Calculated properties

compound & space group & system & theory & result \\
\hline
tetragonal CuNpOP(100) & P4/nmm, no. 129 & 3.7 Å thick film & r2SCAN meta-GGA & electronic density of states near the Fermi level (within about 0.2 eV) 0.454 states/eV per atom; electron spin polarization in an energy window around E$_{F}$ 49.02 %; largest local magnetic moment (spin contribution) 3.026 μ_B \\
orthorhombic AsCsS$_{3}$ & Immm, no. 71 & - & PET-MAD-S 1.6 (machine-learned potential) & Debye characteristic temperature from elastic data 130.3 K \\